formula, symmetry, case, functional, N(E) within ~0.4 eV of E_F [states/eV per atom]
Ni2Pt2TiSi3, P2, -, PBEsol, 0.550
TaIr2Cu, #139, "Ru on the Ir site, 1 in 16", r²SCAN, 0.567
Mg2Th, Fd-3m, -, PBEsol+SOC, 0.974
ordered Hf0.5Ti0.5Si2, #51, "neutral Si monovacancy (site 1 of 4), 48-atom cell", optB88-vdW, 0.258
Ta2TiSi3C6, P3m1, "N substituting for C (site 5 of 6), 1 in 18", BEEF-vdW, 0.310
Pd3CuGa2, #15, -, r²SCAN, 0.254
Y3PtGa3, #2, "Zn on the Ga site (next to 1 Ga and 3 Pt), 1 in 12", optB88-vdW, 0.736
Ti2NbRuAl4, #47, "neutral H interstitial defect, 32-atom cell", PBEsol, 0.624